Simulation summary

SrTiO₃ in the perovskite structure with 6 Ba and 6 Hf substituting for Sr and Ti, respectively, per 8 f.u., one SQS realization, zero-stress geometry, s.g. Cm by r2SCAN+rVV10 (remark: not checked against measurements) => mean bond length of Ti 1.954 Å, shortest bond of Ti 1.822 Å, effective coordination number of Ti 5.1, largest displacement of Ti from its ideal site 0.17 Å, largest displacement of O from its ideal site 0.30 Å
anatase TiO₂ supercell of 16 formula units with 1 Pb and 2 Ta substituting for Ti, most stable of the configurations tested, unstressed, P1 space group by r2SCAN+rVV10 (remark: not checked against measurements) => mean bond length of Ti 1.933 Å, shortest bond of Ti 1.698 Å, effective coordination number of Ti 5.5, largest displacement of Ti from its ideal site 0.32 Å, mean bond length of Ta 1.974 Å, shortest bond of Ta 1.889 Å